DFT results

Within GGA-PBE, the point defect V_Na (q = 0) in NaMnO2 (space group P-1) (24-atom cell) is found to have a net spin moment of the cell of 1 μB and a largest spin moment on one atom of 3.765 μB.
Within GGA-PBEsol, In (space group P63/mmc) is found to have a density of states within about 0.2 eV of the Fermi level of 0.487 states/eV per atom.